DFT results

crystal, system, theory, remark, result
reaction Ru(dmpd)2* + O* → Ru(CH3C(CH)CHC(CH2)CH3)(dmpd)* + OH* on Ru(0001), "dmpd: 2,4-dimethylpentadienyl", optB88-vdW//rev-vdW-DF2, this method puts whole depositions too far uphill, "surface reaction energy ΔE, each adsorbate in its own cell -2.36 eV"
reaction Ti(CH3)2Cp2* → Ti(CH3)Cp2* + CH3* on Si-terminated C49-TiSi2(021) (axes a < c < b), -, r2SCAN+rVV10//rev-vdW-DF2, this method puts whole depositions too far uphill, "surface reaction energy ΔE, each adsorbate in its own cell -0.84 eV"
amorphous SiO₂ film surface with an areal OH density of 4.1/nm², "reaction [C8H17O3P]H* + RuO4 → [C8H17O3P]ORuO2(OH)* at a full inhibitor layer of octylphosphonic acid (bound by OctPO3H2 + OH* → PC8H18O3* + H2O; 4.1 per nm²), less one molecule per cell,, 1.45 nm² periodic slab model", optB88-vdW//r2SCAN+rVV10, not checked against measurements; one patch of a glass that a learned potential made; the reference layer relaxed to a lower form; the slab has a lower form, energy of the adsorbed products relative to the separated reactants -0.94 eV
reaction NH₃* + F* → NH₂* + HF* on Mo(321) precovered with 7.2 F per nm², periodic surface cell of 1.11 square nanometres, r2SCAN+rVV10//rev-vdW-DF2, not checked against measurements; an adsorbed state may be short-lived, "surface reaction energy ΔE, each adsorbate in its own cell 1.09 eV"
reaction Ti(N(CH3)2)2Cl2* + Al(N(CH3)2)2* → Al(N(CH3)2)2Cl* + Ti(N(CH3)2)2Cl* on Al-terminated γ-TiAl(110), -, RPBE//rev-vdW-DF2, this method puts whole depositions too far uphill, "surface reaction energy ΔE, each adsorbate in its own cell -0.19 eV"
dissociation of adsorbed CH₃CH₂CH₂CH₂ into adsorbed CH₃CH₂CH₂CH and H on Rh(211), -, rev-vdW-DF2, not checked against measurements, "surface reaction energy ΔE, each adsorbate in its own cell -0.19 eV"
pristine Co(0001), "reaction HfCl4 → HfCl3* + Cl* at a full inhibitor layer of aniline (bound by aniline → C6H6N* + ½ H2; 2.0 per nm²), less one molecule per cell,, 1.47 nm² periodic slab model", optB88-vdW//r2SCAN+rVV10, not checked against measurements, energy of the adsorbed products relative to the separated reactants -2.23 eV
"amorphous SiBCN (hydrogen content 8 at.%, cell composition Si₂₈B₂₄N₅₄C₈H₁₀)", "reaction B-N + HF → B-F + H-N of one molecule with one B-N bond, for a representative 1.46 Å bond between the B under attack (bound to 3 N) and the leaving-group N (bound to 1 B and 2 Si, at 81° and 83° to the bond)", PBE0-D3(BJ) on r2SCAN+rVV10 geometries, the same calculation in r2SCAN+rVV10 missed its lab check on reaction energies; the glass is a bond-switching model; other bonds change too; this glass's gap and easiest reactions may be those of defects, "ΔrE relative to the infinitely separated molecule and glass, negative if exoergic -1.20 eV"
reaction Me-amd* + HI* → HMe-amd* + I* on Ir(111), "HMe-amd: N,N'-dimethylacetamidine, Me-amd: N,N'-dimethylacetamidinate", r2SCAN+rVV10//rev-vdW-DF2, not checked against measurements, "surface reaction energy ΔE, each adsorbate in its own cell -1.85 eV"
SiHI* → SiH* + I* on the Si-terminated tetragonal WSi₂(112) surface, -, optB88-vdW//rev-vdW-DF2, not checked against measurements, "surface reaction energy ΔE, each adsorbate in its own cell -0.30 eV"
dissociation of adsorbed Mo(NH₂)(CO)₃ into adsorbed Mo(NH)(CO)₃ and H on Mo/N-terminated β-Mo₂N(001), -, rev-vdW-DF2, this method puts whole depositions too far uphill, "surface reaction energy ΔE, each adsorbate in its own cell -0.12 eV"
clean Si(001)-(2×1) with its surface layer replaced by Ge, "reaction Ga (adatom) + Ge (top layer) → Ga (top layer) + Ge (adatom) (an adatom's exchange into the top layer), 2.36 nm² simulation cell", RPBE//r2SCAN+rVV10, not checked against measurements, reaction energy ΔE 0.34 eV